Computed values

Calculations on an O vacancy near the interface of SiO2 on the polar faces of GaN (0.7 Å into the amorphous SiO2 from interface 1, the Ga face, (0001), of GaN against SiO2, at a site bonded to 2 Ga + 1 Si) with TASK (remark: one site in one model; a metastable level in HSE06; the same calculation in HSE06 missed its lab check) yield an energy of the +2/+1 transition level relative to the valence-band edge of GaN of 1.56 eV and an energy of the +1/0 transition level relative to the valence-band edge of GaN of 1.03 eV.
Calculations on the dissociation of adsorbed CH2OH to adsorbed CH2 and OH on CoSi2(111) with non-spin-polarized r²SCAN+rVV10//rev-vdW-DF2 (remark: the same calculation in rev-vdW-DF2 missed its lab check; these minima needn't be the lowest) yield a forward reaction barrier relative to the local minimum directly before the TS of 0.066 eV and a transition-state energy relative to the local minimum just after it on the reaction path of 1.535 eV.
Calculations on an ordered monolayer of the thiol C8H18S (R-SH → RS* + ½ H2, R = octyl) on clean Ru(0001) single-crystal surface (3.97 molecules/nm², 1 per cell) with r²SCAN+rVV10 on rev-vdW-DF2 geometries (remark: this kind of calculation missed its lab check; such changes were mostly too negative) yield a work function difference (coated minus uncoated) of -2.16 eV.
Calculations on gaseous RuCpH⁻ (doublet, anion of: (cyclopentadienyl)hydridoruthenium) with ωB97X-D3(BJ) (remark: a ground state's spin is unsure) yield a min. Ru-C distance (centre to ligand) of 2.131 angstrom, a longest center-to-ligand Ru–C distance of 2.280 angstrom, a Ru(center)–H(ligand) distance of 1.726 angstrom and a ∠Cp–Ru–H of 139 °.
Calculations on polar orthorhombic HfO2 (space group 29) with a cation-site Ti fraction of 6.25% (+1% biaxial strain relative to the polar phase's (111) plane, lowest-energy orientation for this phase, one Hf30Ti2O64 SQS cell) with r²SCAN+rVV10 (remark: not checked against measurements) yield a computed energy band gap (counting any defect levels) of 3.37 eV.
With ωB97M-V/C-PCM//B3LYP-D4 with no outer waters, we obtain for [In(H2O)6]³⁺(aq) + HPO4²⁻(aq) ⇌ [In(HPO4)(H2O)5]⁺(aq) + H2O (ligand, in any protonation state: phosphate) (remark: the same calculation in ωB97M-V/SMD missed its lab check) a log10 of the complex formation constant at 25 °C of 36.4.
Calculations on an O atom (bonded to 2 In and 1 Ga at 1.83 to 2.13 Å) in a-In–Ga–Zn–O with cation ratio In:Ga:Zn = 3:1:1 (sample 1, generated by quenching, no defect introduced) with r²SCAN with semicore states (remark: such values missed their lab check; a learned potential made the glass) yield a ¹⁷O quadrupole coupling constant (C_Q) of 5.16 MHz.
With HSE06-D3(BJ)//r²SCAN+rVV10, we obtain for the reaction H(g) + F* → HF(g) (abstraction by a radical) at a surface C atom at a step's edge on otherwise H-passivated 4H-SiC(0001) surface with bilayer-high steps (adjacent C-H group, surface supercell of 2.62 nm²) (remark: r2SCAN+rVV10 missed its lab check on barriers; a barrierless path may exist) a barrier height referenced to the adsorbed state of 0.70 eV, a TS energy vs. separated reactants of 0.67 eV, a reverse barrier from the adsorbed products of 2.67 eV and an overall activation energy, largest rise from any state to a later one, with desorption included of 0.70 eV.
With PBE0-D3(BJ)//ωB97X-D3(BJ), we obtain for gaseous IO2 (name: iodine dioxide) (remark: not checked against measurements) a vertical ionisation energy (VIE) of 10.02 eV, a first adiabatic ionization energy of 10.01 eV, an EA_vert of 2.26 eV, an adiabatic electron affinity EA_ad of 2.46 eV and a vertical detachment energy of the anion of 2.51 eV.
With HSE06 ΔSCF, we obtain for a Si atom (bonded to 1 H at 1.59 Å and 3 Si at 2.34 to 2.35 Å; bonded to the added H; 8.7 Å into the Si from the interface) at interstitial H (charge +1; 7.6 Å into the Si from the interface) in a stack of SiO2/Si(110) stack (remark: atoms' shifts narrowly missed their lab check; one small model of the interface; the frozen core made Si's shifts 12% too large in test molecules) a Si 2p core-level binding-energy shift ΔE_B from the average peak position inside the pristine silicon of 1.15 eV.
Calculations on an O atom (bonded to 1 In, 1 Ga and 1 Zn; 3.85 Å from the defect) at an O vacancy holding one H (charge -1; as H on metal; the missing O was bonded to 1 In and 2 Ga; nearest metals Ga at 1.7 Å, Ga at 1.8 Å, In at 2.5 Å, Ga at 3.4 Å and Zn at 3.4 Å) in a-InGaZnO4 obtained at a quenching rate of 270 K ps⁻¹ with r2SCAN meta-GGA (remark: not checked against measurements; a learned potential made the glass; metals trap two of the electrons, and in HSE06 such forms are almost never as stable as charge +1; includes a lasting rearrangement of the glass; without the cell's charged background, about 0.2 eV higher per unit of positive charge; with the core hole its sign may differ) yield a ΔE_B(O 1s, initial state) with respect to the pristine-film O average of -0.41 eV and an O 1s binding energy shift in the initial-state approximation, relative to the same atom without the defect of -0.28 eV.
With DFT (PBEsol), we obtain for the band of the O-H stretch of OH bonded to Si (2 modes per cell) at the reacting site before the step O-H* + HfCl4 → O-HfCl3* + HCl on amorphous SiO2 with 4.1 OH per nm² (1.5 nm² cell) (remark: one small patch, and a learned potential made the glass) a ⟨d⟩ of the stretching bonds of 0.970 angstrom.